First-principles data

rev-vdW-DF2 run on hydroxylated (101) face of α-cristobalite SiO2 with 4.9 OH nm⁻² present as single silanols, band of the O-H stretch of hydrogen-bonded OH bonded to Si (one mode per cell) at the reacting site after the step O-Ru(C5H5)* + H2O + H2O → O-Ru(OH)* + CpH + H2O (earlier: RuCp2 binds at O-H and loses Cp as CpH), 1.6 nm² supercell (remark: the product may have lower forms) finished: average bond length for the stretching mode = 0.999 Å